Q: What does HSE06 on HSE06+D3(BJ) geometries give for a Mo atom (bonded to 6 S at 2.39 Å; 3.1 Å into the monolayer MoS2 from the interface) in a stack of h-BN on monolayer MoS2 (remark: one small model of the interface)?
A: The ground-state intrinsic atomic orbital charge q_IAO of Mo is 0.41 e.